According to MACE-MPA-0 (machine-learned potential), Mn$_{2}$Ni$_{10}$AlGa$_{3}$ in Amm2 has a polycrystalline transverse sound velocity of 2.630 km/s and a Θ$_{D}$ (elastic) of 385.1 K.

At the r²SCAN+SOC level, Hf$_{2}$Ta$_{5}$NbC$_{6}$ in R3m (middle pair) (remark: doubtful: it includes the strain energy of another functional's geometry) shows an E$_{int}$ of the pair (< 0 for attraction) of 0.083 eV.

According to PBEsol+SOC, the (001) surface of PuPt in Cmcm (4.2 Å film) has a calculated E$_{g}$ of 0.0 eV.

At the r2SCAN level, the (010) surface of VWGeSi3 in Amm2 (6.8 Å film) (remark: doubtful: it includes the strain energy of another functional's geometry) shows a surface formation energy of 2.0 J m-2.

At the HSE06 level, the (100) surface of trirutile Ta$_{2}$VO$_{6}$ (4.8 Å film) (remark: not the ground state) shows a total magnetic moment per atom of 0.3 μB/atom.

According to HISS, the (010) surface of Zn2SnAs3 in Cc (18.3 Å film) has a calculated E$_{g}$ of 0.0 eV.

According to SG4, a Ga-on-Ge substitution ($\mathrm{Ga_{Ge}}$) (site 1 of 3) in Sr$_{4}$SiGe$_{3}$ in Pmm2 (1 in 12) (remark: doubtful: it includes the strain energy of another functional's geometry) has a ΔE$_{sub}$ of 0.3 eV.

According to HISS, the (010) surface of Ag$_{2}$AlTe$_{3}$ in Cc (19.9 Å film) has an electronic density of states near the Fermi level (within about 0.2 eV) of 0.507 states/eV per atom.

At the r²SCAN+SOC level, neutral As on the Ti site ($\mathrm{As_{Ti}}$) in ZrTiAs$_{2}$Te$_{2}$ in Imm2 (30-atom cell, from the pure elements) (remark: doubtful: it includes the strain energy of another functional's geometry) shows a ΔE$_{f}$ of 4.3 eV.

According to HSE06, GaAl$_{2}$P$_{2}$Sb in I$\bar{4}$m2 has a calculated widest DOS gap near the Fermi level E$_{F}$ of 1.626 eV and a calculated energy gap between occupied and unoccupied states of 1.626 eV.

At the PBEsol+D3(BJ) level, a neutral Au vacancy defect ($\mathrm{Vac_{Au}}$) (site 4 of 4) in Au$_{3}$CuSn$_{4}$ in P$\bar{3}$m1 (48-atom cell, from the pure elements) (remark: doubtful: it includes the strain energy of another functional's geometry) shows a ΔE$_{f}$ of 1.0 eV.

At the LDA level, a neutral Cu vacancy defect ($\mathrm{Vac_{Cu}}$) in CaCu$_{2}$P$_{2}$ in I4/mmm (25-atom cell, from the pure elements) (remark: doubtful: it includes the strain energy of another functional's geometry) shows a ΔE$_{f}$ of 0.1 eV.

According to HSE06, a neutral Ta vacancy defect ($\mathrm{Vac_{Ta}}$) in TaFe$_{4}$Zn in F$\bar{4}$3m (24-atom cell, from the pure elements) (remark: doubtful: it includes the strain energy of another functional's geometry) has a ΔE$_{f}$ of 2.3 eV.

According to HSE06, a Cd-on-Li substitution ($\mathrm{Cd_{Li}}$) in Li$_{2}$EuGeS$_{4}$ in I$\bar{4}$2m (1 in 8) (remark: doubtful) has a total magnetization of the cell of 27.25 Bohr magnetons and a largest local magnetic moment (spin contribution) of 6.711 Bohr magnetons.

At the r2SCAN level, Ca substituting for Zr in 1T-ZrTe2 in P-3m1 (1 in 9) (remark: doubtful: it includes the strain energy of another functional's geometry) shows a ΔE$_{sub}$ of 0.5 eV.

At the HSE06 level, the (11$\bar{2}$0) surface of HgP$_{2}$ in P6$_{3}$/mmc (8.2 Å film) shows a calculated E$_{g}$ of 0.0 eV.

At the PBEsol level, a neutral Gd vacancy defect ($\mathrm{Vac_{Gd}}$) (site 1 of 4) in Ba$_{3}$Gd$_{4}$O$_{9}$ in R3 (32-atom cell) shows a mean outward displacement of first-shell atoms from the defect site of 0.318 angstrom and a largest atomic shift in the host crystal of 0.879 angstrom.

At the PBEsol+D3 level, a (101) slab of tetragonal strontium gallium aluminum selenide SrGaAlSe4 in P4/nbm (7.2 Å thick layer) (remark: doubtful: it includes the strain energy of another functional's geometry) shows a surface formation energy of 0.8 J m-2.

According to r²SCAN+rVV10, Sc$_{2}$MoMn in P4mm has a volume per atom of 18 Å³/atom.

According to r2SCAN, Ti$_{8}$AlS$_{9}$ in R3m (far pair) (remark: doubtful: the cell, or its vacuum, may be too small for this result) has an E$_{int}$ of the pair (< 0 for attraction) of -0.010 eV.

At the r2SCAN level, a Cd-on-Al substitution ($\mathrm{Cd_{Al}}$) (site 1 of 2) in Ba$_{2}$AlTaO$_{6}$ in R$\bar{3}$m (1 in 4) shows a total magnetization of the cell of 1 Bohr magnetons and a largest local magnetic moment (spin contribution) of 0.174 Bohr magnetons.

At the mBEEF level, a neutral Se vacancy in Sn2Ge2SeTe3 in R3m (32-atom cell) shows a calculated widest DOS gap near the Fermi level E$_{F}$ of 0.279 eV.

Experimentally, undoped As2Te3 (monoclinic, C2/m) has a band gap of 1.0 eV (0 K). At the DD-RSH-CAM level, a Fe-on-As substitution ($\mathrm{Fe_{As}}$) (6-fold site) in alpha-As$_{2}$Te$_{3}$ in C2/m (1 in 12) (remark: doubtful) shows a calculated widest DOS gap near the Fermi level E$_{F}$ of 0.968 eV and a calculated energy gap between occupied and unoccupied states of 0.968 eV.

At the r²SCAN+SOC level, a Sn-on-Ti substitution ($\mathrm{Sn_{Ti}}$) in Ba$_{3}$Ti$_{2}$O$_{6}$ in I4/mmm (1 in 6) (remark: doubtful: the average over energy may be far from the value at the Fermi level itself, and can even change the other way) shows an electronic density of states near the Fermi level (within about 0.4 eV) of 0.340 states/eV per atom.